Simulation summary

HCN* dissociation to CH* + N* at the (10-11) surface of ruthenium
functional: harmonic transition-state theory on rev-vdW-DF2
remark: this method missed its lab check on barriers
decadic logarithm of the forward rate coefficient in s⁻¹ at 200 °C: 4.7
decadic logarithm of the forward rate coefficient in s⁻¹ at 300 °C: 6.2
decadic logarithm of the forward rate coefficient in s⁻¹ at 400 °C: 7.2
common logarithm of the rate constant of the back reaction in s⁻¹ per site, at 300 °C and unit coverages: -4.5
log10 of the reactive sticking coefficient at 300 °C: 0.0